Simulation summary

With r2SCAN and r2SCAN+rVV10, we obtain for trigonal ordered MoTe1.5Se0.5 in P3m1 a highest polar longitudinal optical phonon frequency of 319 1/cm.
With r2SCAN, we obtain for monoclinic B5LaO9 in P2_1/c a highest polar longitudinal optical phonon frequency of 1488 1/cm.
Calculations on MnSO4 in Cmcm with r2SCAN+U and HSE06 yield a highest polar longitudinal optical phonon frequency of 1257 1/cm.
Calculations on orthorhombic Al2InN3 in Cmc2_1 with r2SCAN yield a highest polar longitudinal optical phonon frequency of 845 1/cm.
With r2SCAN+U and HSE06, we obtain for triclinic F5O7V6 in P1 a highest polar longitudinal optical phonon frequency of 785 1/cm.
With r2SCAN+U and HSE06, we obtain for monoclinic CrGa2MoO6 in C2/c a highest polar longitudinal optical phonon frequency of 779 1/cm.
With r2SCAN and r2SCAN+rVV10, we obtain for tetragonal Ba3Hf2Se7 in I4/mmm a highest polar longitudinal optical phonon frequency of 276 1/cm.